{"formula": "tetragonal Cu2ZnCl4", "sg": "I-42m", "xc": "GFN1-xTB (tight binding)", "shear modulus (Hill average) [GPa]": 6.98, "Young's modulus (Hill average) [GPa]": 18.87, "elastic constant C11 [GPa]": 24.08, "elastic constant C12 [GPa]": 17.27, "elastic constant C13 [GPa]": 19.88}
{"formula": "HfZrSiP", "sg": "R3m", "xc": "PET-OMat-S (machine-learned potential)", "shear modulus (Hill average) [GPa]": 62.50, "Young's modulus (Hill average) [GPa]": 160.4, "elastic constant C11 [GPa]": 186.2, "elastic constant C12 [GPa]": 67.58, "elastic constant C13 [GPa]": 105.3, "elastic constant C33 [GPa]": 187.1}
{"formula": "rhombohedral Sc2GeTe", "sg": "R3m", "xc": "PET-OMat-S (machine-learned potential)", "shear modulus (Hill average) [GPa]": 33.62, "Young's modulus (Hill average) [GPa]": 85.94, "energy relative to the P63/mmc structure [meV/atom]": 80.97, "Poisson's ratio (Hill average)": 0.278, "longitudinal speed of sound in a polycrystal [km/s]": 4.653, "transverse speed of sound in a polycrystal [km/s]": 2.580}
{"formula": "Fr2Na3Br2Cl3", "sg": "Cm", "xc": "PET-MAD-S 1.6 (machine-learned potential)", "shear modulus (Hill average) [GPa]": 6.39, "Young's modulus (Hill average) [GPa]": 17.04, "highest zone-centre vibration of the computed cell [cm⁻¹]": 181.0, "energy of mixing from Fr2Na3Br5 and Fr2Na3Cl5 in the C2/m structure [meV/atom]": 1.697, "Poisson's ratio (Hill average)": 0.333, "longitudinal speed of sound in a polycrystal [km/s]": 2.559}
{"formula": "Cd3Zn2Te5", "sg": "R3m", "xc": "PET-MAD-S 1.6+D3(BJ) (machine-learned potential)", "shear modulus (Hill average) [GPa]": 16.42, "Young's modulus (Hill average) [GPa]": 43.71, "elastic constant C11 [GPa]": 67.67, "elastic constant C12 [GPa]": 30.35, "elastic constant C13 [GPa]": 28.12, "elastic constant C33 [GPa]": 79.34}
{"formula": "tetragonal MnPt4", "sg": "I4/m", "xc": "SevenNet-l3i5 (machine-learned potential)", "remark": "not the ground state", "shear modulus (Hill average) [GPa]": 72.95, "Young's modulus (Hill average) [GPa]": 196.4, "elastic constant C11 [GPa]": 310.0, "elastic constant C12 [GPa]": 153.7, "elastic constant C13 [GPa]": 183.5, "elastic constant C33 [GPa]": 257.9}
{"formula": "Zr2TaSi6", "sg": "C222", "xc": "PET-OMat-S (machine-learned potential)", "shear modulus (Hill average) [GPa]": 97.24, "Young's modulus (Hill average) [GPa]": 236.0, "Poisson's ratio (Hill average)": 0.213, "longitudinal speed of sound in a polycrystal [km/s]": 6.594, "transverse speed of sound in a polycrystal [km/s]": 3.981, "elastic Debye temperature [K]": 520.1}
{"formula": "tetragonal Ba2CrSbSO5", "sg": "I4mm", "xc": "SevenNet-0 (machine-learned potential)", "shear modulus (Hill average) [GPa]": 59.96, "Young's modulus (Hill average) [GPa]": 153.0, "elastic constant C11 [GPa]": 261.8, "elastic constant C12 [GPa]": 36.64, "elastic constant C13 [GPa]": 59.11, "elastic constant C33 [GPa]": 195.6}
{"formula": "Li2BaGeO4", "sg": "I-42m", "xc": "rigid-ion Morse (force field)", "shear modulus (Hill average) [GPa]": 32.16, "Young's modulus (Hill average) [GPa]": 84.55, "elastic constant C11 [GPa]": 129.2, "elastic constant C12 [GPa]": 75.52, "elastic constant C13 [GPa]": 42.42, "elastic constant C33 [GPa]": 114.0}
{"formula": "Al5N3P2", "sg": "R-3m", "xc": "PET-OMAD-S (machine-learned potential)", "shear modulus (Hill average) [GPa]": 81.42, "Young's modulus (Hill average) [GPa]": 210.8, "elastic constant C11 [GPa]": 236.8, "elastic constant C12 [GPa]": 133.1, "elastic constant C13 [GPa]": 116.9, "elastic constant C33 [GPa]": 349.8}
{"formula": "tetragonal Y2VAsO8", "sg": "I-4m2", "xc": "SevenNet-l3i5 (machine-learned potential)", "shear modulus (Hill average) [GPa]": 47.94, "Young's modulus (Hill average) [GPa]": 127.3, "elastic constant C11 [GPa]": 213.5, "elastic constant C12 [GPa]": 44.61, "elastic constant C13 [GPa]": 84.19, "elastic constant C33 [GPa]": 280.2}
{"formula": "LaPbS2Cl", "sg": "P21/m", "xc": "SevenNet-0+D3(BJ) (machine-learned potential)", "shear modulus (Hill average) [GPa]": 8.85, "Young's modulus (Hill average) [GPa]": 22.80, "highest zone-centre vibration of the computed cell [cm⁻¹]": 270.4, "Poisson's ratio (Hill average)": 0.287, "longitudinal speed of sound in a polycrystal [km/s]": 2.568, "transverse speed of sound in a polycrystal [km/s]": 1.403}